Simulation summary

Within r²SCAN+rVV10, a film of LaNbO$_{4}$(110) on Si(111), fit 2 is found to have a smallest cross-interface atomic separation of 1.68 Å.
Within r²SCAN+rVV10, a film of Yb(111) on YF$_{3}$(101) is found to have a smallest cross-interface atomic separation of 2.35 Å and an interface dipole (ID) of 0.167 eV.
C2/m Pt3Si(10-1) on Pnnm FeAs2(010) was studied in r²SCAN+rVV10, where its smallest cross-interface atomic separation equals 2.39 Å and its interface dipole (ID) equals 0.309 eV.
a film of Hf$_{3}$AlN(001) on Ta$_{3}$N$_{5}$(001) was studied in r²SCAN+rVV10, where its smallest cross-interface atomic separation equals 2.09 Å and its interface dipole (ID) equals 0.522 eV.
Within r²SCAN+rVV10, a film of Li(100) on SiC$_{2}$N$_{4}$(100), fit 4 is found to have a smallest cross-interface atomic separation of 2.02 Å and an interface dipole (ID) of -1.13 eV.
Within r²SCAN+rVV10, a film of cubic NbN(100) on ZnPtF$_{6}$(11$\bar{2}$0) is found to have a smallest cross-interface atomic separation of 2.00 Å and an interface dipole (ID) of -3.61 eV.
Within r²SCAN+rVV10, a film of ZrN(100) on K$_{2}$PtS$_{2}$(001) is found to have a smallest cross-interface atomic separation of 2.79 Å and an interface dipole (ID) of 1.44 eV.
a film of MgB$_{2}$(0001) on Bi$_{2}$In$_{4}$S$_{9}$(001) was studied in r²SCAN+rVV10, where its smallest cross-interface atomic separation equals 2.31 Å and its interface dipole (ID) equals 1.84 eV.
Within r²SCAN+rVV10, P63/mmc PtSn(10-11) on R3c Ag3AsS3(11-20) is found to have a smallest cross-interface atomic separation of 2.42 Å and an interface dipole (ID) of -0.0818 eV.
a film of HfN(100) on CaSe(100) was studied in r²SCAN+rVV10, where its smallest cross-interface atomic separation equals 3.06 Å and its interface dipole (ID) equals -0.193 eV.
Fd-3m Ti2C(100) on I-42d AgInS2(101) was studied in r²SCAN+rVV10, where its smallest cross-interface atomic separation equals 2.26 Å and its interface dipole (ID) equals -1.52 eV.
Im-3m K(100) on P63mc ZnO(10-10) was studied in r²SCAN+rVV10, where its smallest cross-interface atomic separation equals 2.51 Å and its interface dipole (ID) equals -2.08 eV.